* amorphous SiO_x (x = 1.5) in a supercell of composition Si44O66, reaction Si-Si + H2O → Si-OH + H-Si of one molecule with one Si-Si bond, averaged over 2 representative bonds: PBE0-D3(BJ) on r2SCAN+rVV10 geometries (remark: the same calculation in r2SCAN+rVV10 missed its lab check on reaction energies; the glass is a bond-switching model; many such bonds gave no path) energy of reaction from the separated gas molecule and glass, negative when energetically favored -0.32 eV